Crystal & Space group & System & Theory & Remark & Result \\
\hline
Co2 Si1 & Fm-3m & - & r2SCAN meta-GGA & - & DOS within ~0.2 eV of EF 1.248 states/eV per atom; mean magnitude of the group velocity on the Fermi surface 3.174 10⁵ m/s; DOS spin polarization near EF -55.15 %; maximum local spin moment 0.424 μB \\
Nb4CN & Cmmm & - & r²SCAN+D3(BJ)-ATM & - & DOS within ~0.2 eV of EF 0.620 states/eV per atom \\
Pt1 Ti3 & Pm-3n & +2% (111) biaxial strain, out-of-plane dimension fixed & DFT-LDA & - & DOS within ~0.2 eV of EF 1.247 states/eV per atom; elastic strain energy 13.92 meV per atom; mean biaxial stress (tension positive) 7.335 GPa \\
Cu1 Hf1 Sc1 & P4/mmm & - & HSE06 hybrid DFT & doubtful: the average over energy may be far from the value at the Fermi level itself, and can even change the other way & DOS within ~0.2 eV of EF 1.024 states/eV per atom \\
As1 Nb1 Zr1 & I4/mmm & +0.8% equibiaxial strain in (001) & HSE06 hybrid DFT & - & DOS within ~0.2 eV of EF 0.453 states/eV per atom; elastic strain energy 2.621 meV per atom; mean biaxial stress (tension positive) 2.657 GPa \\
Mg3IrNi2In3 & P-62m & - & r²SCAN+rVV10 & - & DOS within ~0.2 eV of EF 0.427 states/eV per atom \\
AuNiSn & P4/nmm & on the lattice of CuNiSn & WC & - & DOS within ~0.2 eV of EF 0.551 states/eV per atom \\
Ir2 Zn1 Zr1 & Fm-3m & at the lattice parameters of ZrCu2Zn & HSEsol & - & DOS within ~0.2 eV of EF 0.047 states/eV per atom \\
B2 Ru1 & Pmmn & -0.5% equibiaxial strain in (010) & TPSS & - & DOS within ~0.2 eV of EF 0.199 states/eV per atom \\
Al5 Co1 Pt1 & Cm & - & HISS+SOC & - & DOS within ~0.2 eV of EF 0.236 states/eV per atom \\
As2 Cd1 Cu1 P2 Sr4 & Pm & - & WC & - & DOS within ~0.2 eV of EF 0.400 states/eV per atom \\
Si2 Ta1 V2 & P4/mbm & - & rSCAN & doubtful: the average over energy may be far from the value at the Fermi level itself, and can even change the other way & DOS within ~0.2 eV of EF 0.702 states/eV per atom \\
VWRhAg & Pmmm & - & r2SCAN meta-GGA & - & DOS within ~0.2 eV of EF 0.708 states/eV per atom; mean magnitude of the group velocity on the Fermi surface 3.976 10⁵ m/s; G_VRH 100.1 GPa; E_VRH 263.0 GPa; Voigt-Reuss-Hill Poisson ratio ν_VRH 0.314; speed of sound (longitudinal, polycrystalline) 5.412 km s⁻¹ \\
Pt2Mo-type MoNi2 & Immm & -4.5% equibiaxial strain in (001) & DFT-LDA & - & DOS within ~0.2 eV of EF 0.641 states/eV per atom; mean magnitude of the group velocity on the Fermi surface 4.094 10⁵ m/s \\
ReAg8 & I4/mmm & on the lattice of RePt8 & GGA-PBEsol & - & DOS within ~0.2 eV of EF 0.606 states/eV per atom; DOS spin polarization near EF -8.90 %; maximum local spin moment 0.982 μB \\
Ge2 Ir1 Rh1 Sr1 & I-4m2 & - & GGA-PBEsol & - & DOS within ~0.2 eV of EF 0.285 states/eV per atom; G_VRH 68.17 GPa; E_VRH 168.1 GPa; second-order elastic constant C11 216.7 GPa; second-order elastic constant C12 82.88 GPa; second-order elastic constant C13 61.49 GPa \\
Ta2Au & I4/mcm & - & GGA-PBEsol & - & DOS within ~0.2 eV of EF 0.697 states/eV per atom; free-carrier plasma energy averaged over all directions 3.341 eV; in-plane Drude plasma frequency 2.997 eV; Drude plasma frequency for light polarized along c 3.941 eV; orientation-averaged ρλ product 17.16 10⁻¹⁶ Ω m²; in-plane ρ0 × λ (⊥ c) 20.73 10⁻¹⁶ Ω m² \\
N4 Ru1 W3 & P3m1 & - & vdW-DF2 & - & DOS within ~0.2 eV of EF 0.610 states/eV per atom \\
As2 Co2 Sr1 & I4/mmm & - & PBEsol+SOC & - & DOS within ~0.2 eV of EF 0.646 states/eV per atom; maximum local spin moment 0.544 μB; magnitude of the largest atomic orbital magnetic moment 0.023 μB \\
TaPd2Al & P4/mmm & +2% biaxial strain in the (001) plane & MS2 & - & DOS within ~0.2 eV of EF 0.626 states/eV per atom; mean magnitude of the group velocity on the Fermi surface 5.242 10⁵ m/s \\
ordered Mo0.25W0.75 & Immm & at the lattice parameters of TaW3 & WC & - & DOS within ~0.2 eV of EF 0.504 states/eV per atom; mean magnitude of the group velocity on the Fermi surface 6.964 10⁵ m/s \\
Al1 Ge1 Y1 & Cmcm & - & r²SCAN+D3(BJ) & - & DOS within ~0.2 eV of EF 0.241 states/eV per atom \\
S1 Ti1 Y1 & P4/nmm & - & GGA-PBEsol & - & DOS within ~0.2 eV of EF 0.851 states/eV per atom; DOS spin polarization near EF -44.19 %; G_VRH 50.79 GPa; E_VRH 129.8 GPa; second-order elastic constant C11 152.1 GPa; second-order elastic constant C12 117.3 GPa \\
C2 La1 N1 Sc2 & P-3m1 & at the lattice parameters of LaSc2NO2 & mBEEF & - & DOS within ~0.2 eV of EF 0.947 states/eV per atom \\